DFT results

crystal, space group, functional, remark, excess enthalpy over a mechanical mixture of Cmmm CoNi4Al5 and Cmmm CoNi4Si5 [meV/atom]
CoNi4Al2Si3, Amm2, DFT-LDA, doubtful: it includes the strain energy of another functional's geometry, -51.72